## ZnInAsTe (R3m)
r²SCAN+rVV10 results
ΔHf: -0.4 eV per atom

## C6H26N4O10S2 (No. 2)
r²SCAN+rVV10 results
ΔHf: -0.7 eV per atom

## Cd2 Cs2 Po2 S1 (No. 12)
r²SCAN+rVV10 results
ΔHf: -0.9 eV per atom

## Ca2Cu3Al5 (Ibam)
r2SCAN results
ΔHf: -0.3 eV per atom

## Pu2 Sc1 Se6 Tl3 (No. 12)
r²SCAN+rVV10 results
ΔHf: -1.4 eV per atom

## BaPuBr6 (R-3)
r²SCAN+U results
ΔHf: -1.9 eV per atom

## CaNiAl9 (P63/mmc)
r2SCAN results
ΔHf: -0.2 eV per atom

## Cu4 Hf1 Te4 (No. 121)
r²SCAN+rVV10 results
ΔHf: -0.3 eV per atom

## TiPdPt2 (P4/mmm)
r2SCAN results
ΔHf: -0.9 eV per atom

## Co2 O24 P6 V3 W1 (No. 1)
r²SCAN+U results
ΔHf: -2.4 eV per atom

## Cl6 Cr1 Gd1 (No. 5)
r²SCAN+U+rVV10 results
ΔHf: -2.0 eV per atom

## P7 Rh12 Sc2 (No. 174)
r2SCAN results
ΔHf: -1.0 eV per atom

## Al1 Pd1 V6 (No. 200)
r2SCAN results
ΔHf: -0.2 eV per atom

## Ca3 Mg1 Te4 (No. 123)
r²SCAN+rVV10 results
ΔHf: -1.7 eV per atom

## Cr1 Rh8 (No. 139)
r2SCAN results
ΔHf: -0.1 eV per atom

## Ru6 Sn1 Ti5 (No. 71)
r2SCAN results
ΔHf: -0.8 eV per atom